DFT results

r2SCAN with spin–orbit coupling run on BaSrCaWO6 (P-1), conduction electrons finished: S (300 K, doping 1e+18 cm⁻³) = -590 uV/K, S (300 K, doping 1e+19 cm⁻³) = -393 uV/K, S (300 K, doping 1e+20 cm⁻³) = -210 uV/K, S (300 K, doping 1e+21 cm⁻³) = -80 uV/K
r2SCAN+rVV10 run on Na(CH4ON2)Cl·H2O (C2) finished: E_above_hull = 20 meV atom⁻¹, energy of cohesion = 3.96 eV atom⁻¹, density ρ = 1.63 g/cm³